DFT results

r2SCAN with spin-orbit coupling predicts that monoclinic ordered AgInTe1.5S0.5 (#5) has a valley splitting at the valence band maximum (r2SCAN) of 0.000 meV.
r2SCAN with spin-orbit coupling predicts that zinc-blende CdTe (F-43m) has a valley splitting at the valence band maximum (r2SCAN) of 0.000 meV.